First-principles data

When Hg2O (Cmcm) is calculated with GGA-PBEsol, the computed band gap is 0.7 eV. We ran r²SCAN on LuHfReNi (F-43m) and found that its formation energy is -0.3 eV/atom. We ran RPBE against the same structure on ThSi2-type BaGe$_{2}$ (compare: structure) and found that its energy in RPBE above the lower structure in its try's report is 45 meV per atom. In the lab, Gd2O3 (Ia-3) shows a formation enthalpy of -3.7718 eV/atom (298.15 K). When A-Gd$_{2}$O$_{3}$ is calculated with r²SCAN, the formation energy is -3.7 eV/atom. When tetragonal Rb$_{2}$MnPdF$_{6}$ (P4/mmm, No. 123) (transition: Néel) is calculated with PBE force theorem, the Curie-Weiss temperature by the force theorem is -259 K, the magnon bandwidth by the force theorem is 412 meV and the magnon speed by the force theorem is 33.1 km/s. We ran r²SCAN on hexagonal Lu$_{5}$Si$_{3}$B (P6$_{3}$/mcm, No. 193) and found that its volume is 20 Å³/atom. When rhombohedral Mg$_{3}$Fe$_{2}$SnS$_{8}$ (R$\bar{3}$m, No. 166) is calculated with r²SCAN, the density is 3.32 g/cm³, the energy above competing phases is 61 meV/atom and the cohesive energy is 3.91 eV/atom. We ran HSE06 on rhombohedral TlYCdTe$_{3}$ (R3m, No. 160) and found that its computed least direct gap is 1.87 eV.